Si on C's site next to a vacancy of C in 4H-SiC (space group P63mc) (4H polytype, charge -1, spin 1/2, on the quasi-cubic site of C and the quasi-cubic site of C, about C1 symmetry, nucleus: Si with 4 C at 1.87 to 1.89 Å, 3.17 Å from the atom with the most spin) was studied in PBEsol on HSE06 geometries (remark: the isotropic part lacks core polarization), where its isotropic ²⁹Si hyperfine coupling a equals -13.7 MHz and its axial ²⁹Si hyperfine coupling b (A∥ = a + 2b) equals -0.41 MHz.